DFT results

When a Pd atom occupying a Zr lattice site in zirconium boride in P6/mmm, hexagonal is calculated with r2SCAN, the Bader charge of Pd is -0.07 e, the magnetic moment of Pd is 0 μB, the relaxation volume is -0.1 Å³ and the shortest Pd-B distance is 2.31 Å.